## SrNi₄O₈ (R3̄m, #166), element: Ni
PBEsol+U+V (U and V by linear response) results
maximum local magnetic moment (PBEsol+U+V): 1.68 μ_B

## double perovskite La₂NiIrO₆, element: Ir
PBEsol+U+V (U and V by linear response) results
maximum local magnetic moment (PBEsol+U+V): 1.70 μ_B